First-principles data

1. BaNa₄Sb₂ [R3̄m, #166]: HSE06 mean atomic volume 32 Å³/atom
2. Ga₃InS₂Se₄ [P1, #1]: r²SCAN+SOC (remark: doubtful: it includes the strain energy of another functional's geometry) excess enthalpy over a mechanical mixture of Imm2 Ga₂SSe₂ and Imm2 In₂SSe₂ 3.915 meV per atom
3. Ta₃NaK₂O₉ [P3̄m1, #164]: HSE06 calculated direct gap E_g,dir 3.867 eV
4. ZnCdS2 [P4/mmm]: HSE06 (remark: doubtful: the cell and its end members may not have kept one structure) excess enthalpy over a mechanical mixture of Fm3̄m CdS and Fm3̄m ZnS 53.31 meV per atom
5. CuSnAsTe [R3m]: PBEsol ΔH_f -0.1 eV/atom
6. AuIn [P63/mmc]: WC electronic density of states near the Fermi level (within about 0.2 eV) 0.410 states/eV per atom, ⟨v_F⟩ 10.31 10⁵ m/s
7. BaAuZn2Sn [I4mm]: PBEsol ΔH_f -0.5 eV/atom
8. Sn₂Ag₂CaBa [Imm2, #44], (100)-plane biaxial strain: -0.75%: MACE-MPA-0 (machine-learned potential) (remark: without LO-TO splitting) maximum zone-center phonon frequency (no LO-TO splitting) 131 cm^-1
9. SnRh₃ [I4/mmm, #139]: r2SCAN ΔH_f -0.3 eV/atom
10. AlTaTiC [P6₃mc, #186]: r2SCAN phonon-limited in-plane resistivity ρ_ab at room temperature 14.81 micro-ohm cm, phonon-induced electrical resistivity in the c direction at room temperature 17.32 micro-ohm cm, λ 0.212, electron MFP at room temperature 12.35 nm
11. GaAu₂BaGe [I4̄m2, #119]: PET-MAD-S 1.6 (machine-learned potential) lowest zone-centre optic mode frequency (negative when imaginary) 58.33 cm^-1
12. beta-MoGe2 [I4/mmm], +4.5% shear strain between [001] and [100]: HSE06 lowest zone-centre optic mode frequency (negative when imaginary) 175.3 cm^-1